DFT results

At the HSE06 (CP2K, on a learned potential's structure) level, the O–Si⁴⁺–O migration pathway for N around site 79 of amorphous SiO2 sample A (Si–O–Si angles of 137° and 138°) shows a formation energy referenced to the atom in crystalline Si of 3.00 eV and a reaction energy of the hop of -0.125 eV.

According to a tunnelling model on HSE06 + spin-orbit coupling, Ga for Si in plane 2 (site 2, with 1 Ti and 4 Si as neighbours) at a contact of amorphous Ti0.50Si0.50 on Si, sample 7 has a log₁₀ of contact resistivity ρ_c in Ω-cm² of -8.72.

At the r²SCAN (CP2K, relaxed) level, Pd hopping along Si³⁺-Si³⁺-O at a Si(001)/SiO2 interface, model B (entry 1: Si-Si 2.26 Å, Si-O-Si 123°) shows a reaction energy of the hop of 3.42 eV and a migration barrier height ΔE_m of 3.53 eV.

At the HSE06 level, the Si hop along O–Sn_Si–O at Si(110)/SiO2 (model B, site 9, Sn at the Si⁴⁺ position, θ(Si–O–Si) = 130°, 122°) shows a formation energy referenced to the atom in crystalline Si of 2.67 eV and a reaction energy of the hop of -2.32 eV.

At the the mean of r²SCAN and BEEF-vdW level, oxygen on Rh(111), after 3.5 L of O2 at 300 K shows a differential adsorption energy of atomic oxygen at the coverage reached of -1.83 eV and an average oxygen chemisorption energy of -1.89 eV.

At the PET-MAD (a learned potential) level, oxygen on a monolayer of Re on Re on W(110) shows an O chemisorption energy at 1/4 ML of -4.86 eV, an incremental adsorption energy of O from 1/4 to 1/2 ML coverage of -4.52 eV, an incremental adsorption energy of O from 1/2 to 1 ML coverage of -3.77 eV and a ν(O–surface) at 1/4 ML coverage of 524 cm-1.

According to PET-MAD (a learned potential), a Σ5(210) grain boundary in Cu with C at interstitial site 1 and substitutional S at the tight site has a segregation energy normalised per defect of -0.417 eV, a GB energy of 0.0359 J/m^2 and an excess free volume of 1.57 Å.

At the PET-MAD (a learned potential) level, B hopping along Si⁰-Ge(for Si¹⁺)-O at a Si(110)/SiO2 interface, model A (entry 77: Si-Si 2.39 Å, Si-O-Si 164°) shows a reaction energy of the hop of -2.17 eV and a migration barrier height ΔE_m of 1.29 eV.

At the r2SCAN level, a Σ13(320) GB in Mo with S substituting for Mo at the compressed site (2× supercell) shows a segregation energy normalised per defect of -1.76 eV, an excess free volume of 0.391 Å and an area-specific resistance of 0.793 fΩ m².

At the HSE06 + spin-orbit coupling level, the Se_Si defect with 1 Ge and 3 Si in its coordination shell at site 3 in plane 3 of the Si0.5Ge0.5/a-Ti0.50(Si,Ge)0.50 junction (wide sample 3) shows a segregation energy with respect to a bulk site of -1.44 eV and a change in n-type Schottky barrier height of -0.303 eV.

According to PET-MAD (a learned potential), a Σ13(510) grain boundary in W with B at interstitial sites 1 and 3 has a segregation energy normalised per defect of -2.89 eV, a GB energy of -1.39 J/m^2 and an excess free volume of 0.714 Å.

According to r2SCAN, the Sb_Si defect with 1 Ge and 3 Si in its coordination shell at site 1 in plane 4 of the Si0.5Ge0.5/a-Ti0.50(Si,Ge)0.50 junction (wide sample 6) has a dopant-induced volume change of 10.9 Å^3, an energy left over after taking out the dopant atom of 0.0014 eV and a magnitude of the residual volume change ΔV_res after dopant removal of 0.36 Å^3.